| Crystal | Symmetry | Case | Method | Remark | Formation energy [eV] |
|---|---|---|---|---|---|
| Ca5InSi2 | Fmmm, #69 | neutral antisite Ca on the In sublattice (Ca_{In}), vs. pure elements, 32 atoms/cell | MS0 | doubtful: it includes the strain energy of another functional's geometry | 2.50 |
| HfTaS2Te2 | P3m1, #156 | neutral Ta interstitial (Ta_{i}), vs. pure elements, 24 atoms/cell | r2SCAN+rVV10 | doubtful: it includes the strain energy of another functional's geometry | 0.46 |
| copper thiophosphate | P-43m, #215 | neutral Cu vacancy defect (Vac_{Cu}), vs. pure elements, 32 atoms/cell | r²SCAN | - | 0.28 |
| NaCaCoH6 | F-43m | neutral Ca vacancy, 36-atom cell, from the pure elements | N12 | - | 6.86 |
| MgTaRh2 | I4/mmm | neutral Mg vacancy, 32-atom cell, from the pure elements | PET-OMat-S (machine-learned potential) | - | 1.87 |
| Mg2IrInO6 | R3, #146 | neutral Ir interstitial (Ir_{i}), vs. pure elements, 40 atoms/cell | SevenNet-0+D3(BJ) (machine-learned potential) | not the ground state | 1.56 |
| Hf2ZrRh | P4/mmm, #123 | neutral antisite Hf on the Rh sublattice (Hf_{Rh}), vs. pure elements, 32 atoms/cell | GGA-PBEsol | - | 2.78 |
| BaNbP2O8 | C2/m | neutral O vacancy (site 1 of 3), 36-atom cell, from the pure elements | r²SCAN | - | 4.52 |